First-principles data

amorphous In-Ga-Zn oxide (In:Ga:Zn = 4:1:1), O atom (bonded to 2 In and 1 Ga; 2.33 Å from the defect) at interstitial H (charge +1; as a hydroxyl; nearest metals Ga at 2.3 Å, Ga at 2.6 Å, In at 2.7 Å, Zn at 3.2 Å and In at 3.2 Å) | DFT (r2SCAN) (remark: not checked against measurements; a learned potential made the glass; without the cell's charged background, about 0.2 eV higher per unit of positive charge; with the core hole its sign may differ) | initial-state O 1s binding-energy shift (relative to its element's mean in the defect-free film): -0.24 eV | initial-state O 1s binding-energy shift (relative to the same atom without the defect): -0.45 eV